Calculated properties

4H-SiC (space group P63mc), Sc on Si's site next to a vacancy of C, 4H polytype, charge -2, spin 1/2, on the hexagonal site of C and the quasi-cubic site of Si, about Cs symmetry, nucleus: Si with 4 C at 1.87 to 1.89 Å, 5.83 Å from the atom with the most spin, mean of 2 alike by DD-PBE0 on HSE06 geometries (remark: rough, as it's sensitive to the k-mesh; the isotropic part lacks core polarization) → ²⁹Si isotropic hyperfine coupling constant -10.2 MHz, b(²⁹Si) (A∥ = a + 2b) -0.38 MHz
In-Ga-Zn oxide (amorphous, 2:3:1 metal atomic ratio), In atom (bonded to 5 O at 2.07 to 2.33 Å), sample 7, generated by quenching, no defect introduced by DFT (r2SCAN) (remark: such values missed their lab check, which had only other elements; a learned potential made the glass; the sign means little, as η is near 1) → ¹¹⁵In NMR quadrupolar coupling parameter C_Q 206 MHz, EFG asymmetry parameter η 0.97
In-Zn-O in the amorphous phase (In:Zn at. ratio 1:3), O atom (neighbours Zn at 1.96 Å (which has 4 O), In at 2.08 Å (5 O), In at 2.15 Å (6 O), Zn at 2.26 Å (4 O)), sample 5, generated by quenching, no defect introduced, smeared by 1 eV, energy axis anchored to the peak position measured for ZnO by LAK with a full core hole on r²SCAN geometries (remark: not checked against measurements; a learned potential made the glass) → O K-edge absorption cross section at the 1st of 3 peaks 1.03 Mb, absolute height of the 2nd of 3 peaks in the oxygen K-edge absorption spectrum 0.69 Mb, O K-edge XAS peak height (absolute cross section, 3rd of 3 peaks) 0.59 Mb
a shorted capacitor of wurtzite AlN (0001) between Pt(111) electrodes, 8 cation planes thick, fcc Pt strained to fit the film, abrupt single-domain model, with 1/3 N removed and 1/3 O added for each outermost cation at its top interface, polarized away from the top interface by r²SCAN+rVV10 (remark: not checked against measurements; an electrode reconstructed) → mid-film out-of-plane polarization as a fraction of the bulk value 100 %
wurtzite Al0.75Sc0.25N doped with Zr (6.25% of cation sites), charge-compensated by cation vacancies (2.08% of cation sites), (0001)-oriented film at -3% epitaxial strain, biaxial, one Al32Sc12Zr3N48 special quasirandom structure, uniform switching through the hexagonal layered (h-BN-type) phase by HSE06 on r²SCAN+rVV10 geometries → calculated energy band gap (at the transition state) 2.89 eV
cubic Ge (germanium) (space group Fd-3m), substitutional Mn on the Ge site at a perfect screw dislocation, Burgers vector 1/2⟨110⟩, line along ⟨110⟩, core structure: glide set, reconstructed with a double period, one defect per 16.1 Å of line by HSE06 on r²SCAN geometries (remark: the same calculation in r2SCAN missed its lab check in Si; an electronic state is unsure) → binding energy of the defect to the dislocation, positive for attraction, Fermi level 48% of the way from VBM to CBM, charge state -1 at the core vs -2 in the bulk 1.10 eV, dislocation binding energy of the defect with charge 0, positive if attractive 1.20 eV, dislocation binding energy of the defect with charge -1, positive if attractive 1.14 eV
N_O defect near the interface between amorphous Al2O3 and the amorphous In3GaZn2O8 beneath it, 0.2 Å into the amorphous Al2O3 from interface 1, at a site bonded to 3 Al, Fermi level at the VBM of amorphous In3GaZn2O8, against N2 molecules and O2 molecules by HISS (remark: one site in one model; not checked against measurements) → formation energy (q = +1) 3.56 eV, formation energy (q = 0) 5.49 eV, formation energy (q = -1) 7.58 eV
InGaZnO4 (space group P2/m), W on In's site next to Zn on Ga's site, Ga and Zn ordered in rows, charge 0, spin 1, on the In site with 6 O at a mean 2.19 Å, about Cs symmetry, nucleus: In with 6 O at 2.14 to 2.24 Å, 3.34 Å from the atom with the most spin, mean of 2 alike by PBEsol on HSE06 geometries (remark: sensitive to the k-mesh; the isotropic part lacks core polarization) → isotropic part of the ¹¹⁵In hyperfine interaction 397 MHz, axial hyperfine parameter b for indium-115 (with A∥ = a + 2b) 2.71 MHz
unsupported w-ZnO(0001) film (P6_3mc, 6 cation layers), (2×2) surface cell, NH2⁻ on the positive face and H⁺ on the negative face, 4 of each added per 36 Å² by one-shot HSE06 on r²SCAN+rVV10 orbitals and geometries (remark: not checked against measurements; includes the effect of the field from its faces' net charge) → surface excess energy per unit area relative to the parent crystal and gaseous NH3 at 0 K, averaged over both sides 1.054 J/m^2, energy relative to bulk wurtzite (P63mc) and isolated NH3 at 0 K 198.3 meV per cation
In-Ga-Zn oxide (amorphous, 2:1:1 metal atomic ratio), O atom (bonded to 1 In, 2 Ga and 1 Zn; to 1 In, 1 Ga and 1 Zn without the defect; 1.77 Å from the defect) at an O vacancy (charge +2; the missing O was bonded to 1 In and 2 Ga; nearest metals Ga at 1.7 Å, Ga at 2.2 Å, In at 2.3 Å, Zn at 3.1 Å and In at 3.3 Å) by DFT (r2SCAN) (remark: such values missed their lab check; a learned potential made the glass; includes a lasting rearrangement of the glass) → electric quadrupole coupling constant C_Q of the O-17 nucleus 5.49 MHz, EFG asymmetry parameter η 0.30
binding of C3H2O4²⁻ to [La(C3H2O4)(H2O)8]⁺ in water to give [La(C3H2O4)2(H2O)7]⁻ and H2O, ligand, in any protonation state: malonate by PBE0-D3(BJ)/SMD//B3LYP-D4 with 12 explicit outer waters (remark: the same calculation in ωB97M-V/SMD missed its lab check; the method's mean absolute error on like measurements is 3.3 log units) → lg K for complex formation at 25 °C 0.2
single Pd adatom at a square-microfacet (A-type) step on the Au(111) surface by DFT-PBEsol (remark: the same calculation in r2SCAN+rVV10 missed its lab check on barriers) → Ed on the upper terrace (hop mechanism) 0.142 eV, Ea for hopping along the step foot 0.649 eV, activation energy for hopping down over the step edge, starting at the upper edge 0.599 eV, ES barrier for descent by hopping, E_saddle(step) − E_saddle(terrace) 0.368 eV, Eex for descent of the step (from the upper edge) 0.221 eV, Schwoebel barrier for exchange at the step edge (descent saddle less terrace saddle) -0.010 eV
third intermediate in the aqueous cleavage of the B-O bond of B(OH)F-OSi(OH)3 (a cluster model of borosilicate glass) by water (helped by H3PO4), 3 further explicit waters, etchant at 1 mol/L, associative path; at this point: adduct by B3LYP-D4/C-PCM → boron–oxygen separation along the bond to the leaving group 1.577 angstrom
(111)-oriented silicon in which every top surface atom carries one H atom, etch step (*Si)3Si(OCH3) + HCl(g) → (*Si)2SiCl(OCH3) + *SiH (HCl breaking the Si-Si back bond), 1.15 nm² supercell by HSE06-D3(BJ)//r²SCAN+rVV10 with a CCSD(T) cluster correction (remark: r2SCAN+rVV10 missed its lab check on barriers) → activation energy Ea with respect to the adsorbed reactant state 2.09 eV, ETS (relative to separated reactants) 1.80 eV, reverse barrier 1.86 eV
otherwise H-covered diamond(110) surface, reaction BH2* → BH* + H* (decomposition of an adsorbed fragment; the group's H moves to a surface C atom that is bonded to its site) at two bonded surface atoms (C-BH2 and bare C), 1.07 nm² surface cell by r²SCAN+rVV10 (remark: this method missed its lab check on barriers; other bonds change too; the surface rearranged as it relaxed) → Ea 1.24 eV, reverse barrier 1.03 eV
wurtzite aluminum nitride (space group P63mc), Ge_Al-Si_Al pair, charge +1, spin 1/2, about Cs symmetry, nucleus: Al with 4 N at 1.88 to 1.90 Å, 3.16 Å from the atom with the most spin, mean of 2 alike by PBEsol on HSE06 geometries (remark: this charge is never the stable one; the isotropic part lacks core polarization) → isotropic ²⁷Al HFCC 15.2 MHz, b(²⁷Al) = (A∥ − A_iso)/2 0.73 MHz